First-principles data

Task: estimate the HSE result for Ti3Rh2Pd (110) in P4/mmm, No. 123 (film thickness 4.1 Å).
Answer: calculated band gap E_g 0.00 eV

Task: estimate the HSE result for Ba2LaRh (100) in P4/nmm, No. 129 (film thickness 8.2 Å).
Answer: calculated band gap E_g 0.00 eV

Task: estimate the GGA-PBEsol result for an atomically thin sheet of Na2PdCl6 (sodium hexachloropalladate) in R-3, No. 148 (number of layers: 2).
Answer: calculated band gap E_g 1.82 eV

Q: What does GGA-PBEsol give for TiNb2As (100) in I-4, No. 82 (film thickness 10.2 Å)?
A: The calculated band gap E_g is 0.00 eV.

Q: What does HSEsol give for the (001) surface of MgCd2SSe2 in Immm (11.7 Å film)?
A: The calculated band gap E_g is 0.97 eV.

Q: What does r²SCAN give for a film with its surfaces parallel to the (110) planes of Sc2RuIr (~9 Å thick)?
A: The calculated band gap E_g is 0.00 eV.

Q: What does PBEsol+DMFT give for Fe3AlSi2 (110) in P4/mmm, No. 123 (film thickness 3.9 Å)?
A: The calculated band gap E_g is 0.00 eV.

Q: What does WC give for InGaS2 in C2/c?
A: The calculated band gap E_g is 0.33 eV.

Q: What does HSE give for BaZnSe2 (001) in Pnma, No. 62 (film thickness 22.8 Å)?
A: The calculated band gap E_g is 2.56 eV.

Q: What does HSE12 give for the (100) surface of PtTe5 in Cmmm (8.2 Å film)?
A: The calculated band gap E_g is 0.00 eV.

Q: What does r²SCAN give for Sc6AsP2Sb3 in C2/m, No. 12?
A: The calculated band gap E_g is 0.00 eV.

Task: estimate the HSE result for TaCoGe in P-43m, No. 215.
Answer: calculated band gap E_g 0.00 eV